At the HSE06, on r²SCAN's cells level, CaN2Zn2 (P-3m1, no. 164) shows a HSE06 gap's change for 1% of stretch in the plane of -40 meV.